When CoNi2Pd in I-4m2, #119 is calculated with PET-OMat-S (machine-learned potential), the shear modulus (Hill average) is 80.46 GPa, the Young's modulus (Hill average) is 208.8 GPa, the elastic constant C11 is 235.7 GPa, the elastic constant C12 is 143.2 GPa, the elastic constant C13 is 136.5 GPa and the elastic constant C33 is 244.8 GPa.

We ran PBEsol on a (110)-oriented film of RuTa4W (thickness ≈ 9 Å, Co substituted for the outermost Ru) and found that its mean distance to the nearest neighbour is 2.633 Å, its height between the outermost atoms is 6.703 Å and its distance from a replaced site to the nearest atom of the rest of the film is 2.459 Å.

We ran PBEsol+SOC on the H6K3Re (110) surface in Fm-3m, #225 (t_film = 9.0 Å) (remark: doubtful) and found that its work function is 2.21 eV.

When a neutral Ga monovacancy in Al5As2GaSb4 in P3m1, #156 (48 atoms per supercell, pure elements as reference) is calculated with PBEsol (remark: doubtful), the formation energy is 1.79 eV.

We ran HSE06 on Sb incorporated on the N sublattice in wurtzite InN (substituted fraction x = 1/18) (remark: doubtful: it includes the strain energy of another functional's geometry) and found that its substitution energy is 2.80 eV.

We ran HSE06 on the NNbZr (100) surface in P4/nmm, #129 (t_film = 8.2 Å) and found that its density of states within about 0.2 eV of the Fermi level is 0.492 states/eV per atom.

We ran r²SCAN+SOC on a neutral Ga-on-Sc antisite in Sc2CoNiGa10 in P4/mmm (28-atom cell) and found that its density of states within about 0.4 eV of the Fermi level is 0.320 states/eV per atom.

We ran r²SCAN+D3(BJ) on an isolated sheet of AlClO in Pca2_1, #29 (thickness of 2 layers) and found that its ionization energy is 8.43 eV.